First-principles data

r²SCAN run on HfSe2 in P21/c (remark: doubtful) finished: static dielectric constant = 22.1 [measured: HfSe2 (P-3m1): static permittivity 38.2 (in the basal plane, infrared reflectivity)]
N12 run on chalcopyrite GaAgS2, +0.75% [001] uniaxial strain finished: static dielectric constant = 9.3 [measured: unstrained GaAgS2 (chalcopyrite, I-42d): static permittivity 8.37]
r²SCAN run on cubic ordered KBaAs0.75P0.25 in P-43m finished: static dielectric constant = 9.7
r²SCAN run on rhombohedral LaNa2CsI6 in R3 finished: static dielectric constant = 6.8
PBEsol run on orthorhombic ordered Mg0.75Hg0.25O in Imm2 (remark: doubtful) finished: static dielectric constant = 16.7
PBEsol run on ScSbF6 in C2/m finished: static dielectric constant = 14.6
PBEsol run on orthorhombic ordered Cd0.5Mg0.5Se0.5Te0.5 in I2_12_12_1 (remark: doubtful) finished: static dielectric constant = 9.4
r²SCAN run on monoclinic Ca4PAsBr2 in P2/m finished: static dielectric constant = 12.3
PBEsol run on tetragonal TiCs2I2Br4 in I4/mmm (remark: doubtful) finished: static dielectric constant = 9.6
r²SCAN run on Y2In2AlN5 in R-3m, +3% shear strain between [0001] and [11-20] finished: static dielectric constant = 38.2
PBEsol run on orthorhombic PdNa2S2 in Cmc2_1 finished: static dielectric constant = 12.0
LDA run on tetragonal ordered Mg0.25Cd0.5Zn0.25S in P-42m finished: static dielectric constant = 8.6
PBEsol run on tetragonal BiMgBaF in P4/nmm, +2% (001) biaxial strain, out-of-plane dimension fixed (remark: doubtful) finished: static dielectric constant = 19.8
PBEsol run on cubic CaHe2TiF6 in Fm-3m finished: static dielectric constant = 6.4
r²SCAN run on trigonal TlLiS in P3m1 finished: static dielectric constant = 12.8
r²SCAN run on BaNiF6 in R-3m, +2% uniaxial strain along [1-100] finished: static dielectric constant = 8.1